Simulation summary

r2SCAN predicts that Al1 Cr1 Fe2 (P4/mmm, no. 123) has a lattice parameter a of 2.797 Å and a lattice constant c of 5.694 Å.
HSE06+D3(BJ) predicts that Bi_Sn (site 1 of 3) in Pt1 S5 Sn3 Te3 (Cm, no. 8) (1 out of 6) has a mean density of states in a window of roughly ±0.4 eV centred on EF of 0.154 states/eV per atom.
r2SCAN+D3(BJ) predicts that I1 Nb1 O2 (Pnma, no. 62) has a lattice parameter a of 20.96 Å, a b of 3.763 Å, a lattice constant c of 3.917 Å, a D_calc of 5.415 g/cc, an average nearest-neighbour interatomic distance of 2.143 Å and an average interlayer spacing of 10.48 Å.
HSE06 predicts that a sheet of TaS2 has a mean density of states in a window of roughly ±0.4 eV centred on EF of 0.370 states/eV per atom.
TM gives Ba2IrGaN (P4/mmm) (remark: doubtful: the cell's symmetry or starting geometry may have kept it from a lower structure) a mean density of states in a window of roughly ±0.4 eV centred on EF of 0.600 states/eV per atom.
PBEsol predicts that As2 P2 Pd2 Sr1 (Immm, no. 71) (remark: doubtful: the cell and its end members may not have kept one structure) has an energy of mixing ΔE_mix (reference states: SrPd2P4 and SrPd2As4, both in space group I4/mmm) of 27.93 meV per atom.
PBEsol gives the (010) surface plane of Al1 Ba2 Zn2 (C2/m, no. 12) (4.9 Å thin film) a work function φ of 2.29 eV.
r2SCAN gives Si_In in Al3 In1 N2 P2 (Pm, no. 6) (1 out of 4) a lattice parameter a of 5.822 Å, a b of 3.487 Å, a lattice constant c of 6.124 Å, an average distance from the impurity site to the 4 nearest atoms of 2.004 Å and an atomic volume change ΔΩ/Ω0 of -2.398 %.